Computed values

compound & space group & case & functional & remark & result \\
\hline
α-cristobalite SiO2(101) with 4.9 single silanols per nm² & - & reaction O-BF2* + H2O → O-BF(OH)* + HF (co-reactant's ligand exchange; following O-H* + BF3 → O-BF2* + HF; the grafted B is bonded to one O of the surface), 1.63 nm² cell & transition-state theory on RPBE//r²SCAN+rVV10 & r2SCAN+rVV10 missed its lab check on barriers & log10 of the rate constant of crossing the barrier in s⁻¹ (from the adsorbed state, 300 °C) 6.8; log10 of the rate constant of crossing the barrier in s⁻¹ (from the adsorbed state, 400 °C) 7.6 \\
HfZrO4 & Pc & W on Hf's site next to interstitial H, net spin 1 μB at charge 0 and 2 μB at charge -1, in a metastable form at charge -1 & HSE06 & - & transition level above valence band (0/-1) 4.33 eV; transition level below conduction band (0/-1) 1.29 eV \\
monoclinic HfO2 & P21/c & S on O's site next to interstitial F, charge 0, spin 1/2, on the O site with 3 Hf at a mean 2.08 Å, about C1 symmetry, nucleus: O with 3 Hf at 2.06 to 2.12 Å, 2.48 Å from the atom with the most spin & HSE06 & this charge is never the stable one & principal ¹⁷O hyperfine value (smallest in size) -14.6 MHz; principal ¹⁷O hyperfine value (middle in size) -15.0 MHz; principal ¹⁷O hyperfine value (largest in size) -65.9 MHz; core-polarization part of the isotropic ¹⁷O hyperfine coupling 14.2 MHz \\
sapphire (Al$_2$O$_3$) & - & Ge substitutional on Al, spin magnetic moments of 0 and 1 μB in charge states -1 and -2, respectively & DD-r²SCAN & one charge is never the lowest (negative U) & mass-weighted displacement ΔQ between the charge states (-1/-2) 4.49 amu^½ Å; largest displacement of an atom between the charge states (-1/-2) 0.48 Å \\
zinc-blende ZnSe & F-43m & Cl on Se's site next to interstitial H, charge 0, C2v symmetry, local vibrational mode: the 2nd highest of 4, a bend or wag of H across its bonds to Zn and Zn & HSE06 at r²SCAN's lattice & - & harmonic wavenumber (64-site cell, one k-point) 785 cm-1 \\
homonuclear pair of neutral lutetium atoms in isolation & - & state: lowest found, energy reference: free atoms & scalar-relativistic r²SCAN & not checked against measurements & interaction energy (1.5 Å apart) 25.10 eV; interaction energy (1.6 Å apart) 16.35 eV; interaction energy (1.8 Å apart) 7.067 eV; interaction energy (2 Å apart) 2.873 eV; interaction energy (2.2 Å apart) 0.781 eV; interaction energy (2.4 Å apart) -0.340 eV \\
the gas-phase ion-pair formation e⁻ + Sb(NMe2)2 → Sb(NMe2)⁻ + NMe2⁺ (rearranged) + e⁻ & - & - & ωB97M-V//ωB97X-D3(BJ) & not checked against measurements & thermochemical threshold energy at 0 K 6.76 eV \\
aqueous [Ag(C$_3$H$_2$O$_4$)$_2$]³⁻ ion & - & linear, singlet, ligand bound by 2 carboxyl O; ligand, in any protonation state: malonate & B3LYP-D4/C-PCM with no outer waters & - & bond length from Ag to the ligand's carboxyl O 2.130 Å \\